Computed values

tausonite (TiSrO3), point defect Ir_Ti
functional: r²SCAN
d_min(Ir–O), q = 0: 1.97 Å
Ir dopant offset from the lattice site at q = 0: 0.01 Å
d_min(Ir–O), q = -1: 2.02 Å
Ir dopant offset from the lattice site at q = -1: 0.00 Å